Simulation summary

PdFeOTe (P4/nmm, tetragonal), -1% strain applied along the [110] axis
functional: HSE06
remark: doubtful: it relaxed to a cell whose proportions differ from the given one's by over 8%
calculated E_gap: 0.00 eV

InGa3As2Sb2 (R3m, rhombohedral), -3% biaxial strain parallel to (11-20)
functional: r2SCAN
strain-induced change in total energy: 18.62 meV per atom
average in-plane normal stress (+ tensile, − compressive): -3.735 GPa

MnGaGe (P4/nmm), -2.4% uniaxial strain along [100]
functional: vdW-DF
density of states within about 0.2 eV of the Fermi energy: 0.508 states/eV per atom
spin polarization P close to the Fermi level: 36.13 %
max. atomic spin moment ms: 2.560 μB
σ (uniaxial, tension positive): -1.745 GPa
experiment: unstrained MnGaGe (Cu2Sb type, P4/nmm): ordered moment = 1.66 μB (for Mn, M(I) site)

PbCd4Te2Se3 (Cm)
functional: PET-MAD-S 1.6+D3(BJ) (machine-learned potential)
Debye temperature ΘD from the average sound velocity: 143.6 K

LaCo3Pd2 (Cmmm), -3% uniaxial strain along [010], other dimensions held
functional: PBEsol+DMFT
largest long-lived d-shell local moment in the paramagnetic state: 1.152 μB
largest instantaneous d-shell magnetic moment: 1.700 μB
m*/m_band: 3.227

TaPd2 (Immm, orthorhombic), +2.4% biaxial strain parallel to (001)
functional: PBEsol
remark: without LO-TO splitting
highest Γ-point phonon frequency: 209 1/cm

DyTi2Co2 (I4/mmm, tetragonal), +1.5% axial strain along [100] at fixed cross-section
functional: PBEsol
mean nearest-neighbor separation: 2.499 Å
minimum distance from Co to its nearest neighbors: 2.258 Å
longest Co bond length in the first coordination shell: 2.438 Å

KRhS2 (P-3m1, trigonal)
functional: vdW-DF-cx
formation enthalpy: -1.00 eV atom⁻¹

Fe3Co4Ge (P4/mmm, tetragonal), at p = 4 GPa
functional: HLE17
total magnetic moment per atom: 1.90 μB/atom

fcc elemental silver, +1.5% biaxial strain parallel to (111)
functional: PET-MAD-S 1.6 (machine-learned potential)
strain-induced change in total energy: 3.571 meV per atom
average in-plane normal stress (+ tensile, − compressive): 2.080 GPa

MgGa2Se4 (P-42m)
functional: HSE06
remark: without LO-TO splitting
highest Γ-point phonon frequency: 295 1/cm

MgSiPBi (I212121, orthorhombic)
functional: GW (G0W0 from r²SCAN)
calculated direct band gap: 0.942 eV